| compound | space group | theory | result |
|---|---|---|---|
| C₅H₄BrClCuN | No. 14 | r²SCAN+rVV10 | energy separation between the two highest valence bands 0.00 eV |
| Ca₂ZnGa₆ | No. 12 | r²SCAN | Im ε_inter at ħω = 0.5 eV 69; Im ε_inter at ħω = 0.75 eV 68; Im ε_inter at ħω = 1 eV 53; Im ε_inter at ħω = 1.25 eV 38; Im ε_inter at ħω = 1.5 eV 34; Im ε_inter at ħω = 2 eV 27 |